Computed values

Zr3S2TeSe3 in P1, No. 1 by SOGGA11 (remark: doubtful: it includes the strain energy of another functional's geometry) -> mixing energy relative to Zr3S2Se4 and Zr3S2Te4 in the R3 structure -2.175 meV per atom